{"formula": "cubic SrZrO₃(110) on an InGaP₂(100) [zincblende (110)] substrate", "xc": "r2SCAN+rVV10 with HSE06 band edges", "band offset VBM(film) − VBM(substrate) [eV]": -2.76, "band offset CBM(film) − CBM(substrate) [eV]": 0.305}
{"formula": "TiO₂(110) (P4₂/mnm) on a GaSb(110) substrate", "xc": "r2SCAN+rVV10 with HSE06 band edges", "band offset VBM(film) − VBM(substrate) [eV]": -2.41, "band offset CBM(film) − CBM(substrate) [eV]": 0.345}
{"formula": "CaS(100) on a Sb₂AsS₂(201̄) substrate", "xc": "r2SCAN+rVV10 with HSE06 band edges", "band offset VBM(film) − VBM(substrate) [eV]": -1.40, "band offset CBM(film) − CBM(substrate) [eV]": 1.39}
{"formula": "NdPdBi(110) on an InP(110) substrate", "xc": "r2SCAN+rVV10 with HSE06 band edges", "remark": "4f levels left out", "band offset VBM(film) − VBM(substrate) [eV]": 1.19, "band offset CBM(film) − CBM(substrate) [eV]": 0.0213}